With r2SCAN+rVV10, we obtain for Sc substituting for Pb in alpha-PbO2 (Pbcn) (1 in 8) a net magnetic moment of the simulation cell (spin only) of 1 Bohr magnetons and a largest local spin magnetic moment μ<sub>spin</sub> of 0.476 Bohr magnetons.
With r2SCAN+rVV10, we obtain for In substituting for Mn in a sheet of HMnCl3 (1 in 6) (remark: not the ground state) a net magnetic moment of the simulation cell (spin only) of 26 Bohr magnetons and a largest local spin magnetic moment μ<sub>spin</sub> of 4.550 Bohr magnetons.
Calculations on a Cu-for-Ag substitution in chalcopyrite-type silver iron disulfide (1 in 16) with vdW-DF-cx yield a net magnetic moment of the simulation cell (spin only) of 0.000 Bohr magnetons and a largest local spin magnetic moment μ<sub>spin</sub> of 3.186 Bohr magnetons.
Calculations on a neutral In vacancy (site 4 of 6) in In<sub>6</sub>AlAs<sub>2</sub>Sb<sub>5</sub> (Cm) (42-atom cell) with GGA-PBEsol (remark: doubtful: the moment doesn't fit the electron count, so bands are partly filled on this k-mesh) yield a net magnetic moment of the simulation cell (spin only) of 0.574 Bohr magnetons and a largest local spin magnetic moment μ<sub>spin</sub> of 0.075 Bohr magnetons.
With r²SCAN, we obtain for a Ge-for-O substitution (site 2 of 2) in ramsdellite titania (1 in 16) a net magnetic moment of the simulation cell (spin only) of 2 Bohr magnetons and a largest local spin magnetic moment μ<sub>spin</sub> of 0.334 Bohr magnetons.
Calculations on a neutral B antisite on the Fe site in FeB<sub>2</sub>O<sub>4</sub> (C2/c) (28-atom cell) with r2SCAN+rVV10 (remark: not the ground state) yield a net magnetic moment of the simulation cell (spin only) of 11 Bohr magnetons and a largest local spin magnetic moment μ<sub>spin</sub> of 3.575 Bohr magnetons.
Calculations on a neutral Hg interstitial in CdHg4Zn3Te8 (Cmm2) (32-atom cell) with DFT-LDA (remark: doubtful) yield a net magnetic moment of the simulation cell (spin only) of 0.000 Bohr magnetons.
With DFT-LDA, we obtain for Bi substituting for Zr (site 1 of 2) in Zr2TiSiO8 (Cmm2) (1 in 8) a net magnetic moment of the simulation cell (spin only) of 0.995 Bohr magnetons and a largest local spin magnetic moment μ<sub>spin</sub> of 0.188 Bohr magnetons.